Simulation summary

Ba2SrLu4O9 (space group R32, no. 155), P = 10 GPa; r²SCAN; lattice parameter a: 5.838 Å; unit-cell parameter c: 24.21 Å; density: 8.407 g cm⁻³; mean nearest-neighbor separation: 2.210 Å; smallest first-neighbour distance of barium: 2.661 Å; distance from Ba to its farthest first-shell neighbor: 2.749 Å